First-principles data

crystal, case, method, remark, dopant segregation energy referenced to the central layers of the film (negative values favour segregation) [eV per Al]
vacuum-separated ZrO2 (001) slab containing 6 cation layers and constructed from the monoclinic structure (space group P21/c), "2×1 cell, bare, doped with 1 Al for Zr and 1 F for O per 54 Å² cell, dopants in the second cation layer", LDA on r2SCAN+rVV10 geometries, the same calculation in r2SCAN+rVV10 missed its lab check, -0.517